When H_i–W_Hf in monoclinic HfO2 (charge 0, spin 1/2, about C1 symmetry, nucleus: O with 1 W at 2.01 Å, 2 Hf at 2.05 to 2.14 Å and 1 H at 2.18 Å, 2.01 Å from the atom with the most spin) is calculated with DD-PBE0 on HSE06 geometries, the isotropic ¹⁷O hyperfine constant A_iso is 2.55 MHz, the uniaxial hyperfine constant b of the oxygen-17 nucleus (A∥ = a + 2b) is -7.29 MHz, the nuclear quadrupole coupling constant of ¹⁷O is -2.93 MHz and the Voronoi spin population of the atom is 0.052 electrons.
When a Co_Zr center in monoclinic ZrO2 (space group P2_1/c, no. 14) (charge -1, spin 2, about C1 symmetry, nucleus: O with 1 Co at 2.11 Å and 3 Zr at 2.15 to 2.27 Å, 2.11 Å from the atom with the most spin) is calculated with PBEsol on HSE06 geometries, the isotropic ¹⁷O hyperfine constant A_iso is -10.6 MHz, the uniaxial hyperfine constant b of the oxygen-17 nucleus (A∥ = a + 2b) is -3.89 MHz, the nuclear quadrupole coupling constant of ¹⁷O is -1.61 MHz and the Voronoi spin population of the atom is 0.120 electrons.
We ran DD-PBE0 on HSE06 geometries on Si on Al's site next to interstitial O in α-Al2O3 (space group R-3c) (charge 0, spin 1/2, about C1 symmetry, nucleus: O with 4 Al at 1.86 to 1.98 Å, 4.04 Å from the atom with the most spin) (remark: this charge is never the stable one) and found that its isotropic ¹⁷O hyperfine constant A_iso is -19.2 MHz, its uniaxial hyperfine constant b of the oxygen-17 nucleus (A∥ = a + 2b) is -4.92 MHz, its nuclear quadrupole coupling constant of ¹⁷O is 2.16 MHz and its Voronoi spin population of the atom is 0.026 electrons.